Computed values

EtOH adsorbed on bare 4H-SiC(11-20), coverage 0.93 per nm², intact; r²SCAN+rVV10 (remark: at best metastable, as a reacted form is lower in r2SCAN+rVV10); shortest interfacial O-Si bond, adsorbate O to substrate Si: 1.81 Å; largest Δd(O-H) on adsorption: 0.061 Å; largest Δd(C-O) on adsorption: 0.042 Å